First-principles data

ZrGeSi4N8 [C2/m] by r²SCAN (remark: doubtful: it includes the strain energy of another functional's geometry) -> alloy formation enthalpy from the Imma parent compounds GeSi2N4 and ZrSi2N4 36.42 meV atom⁻¹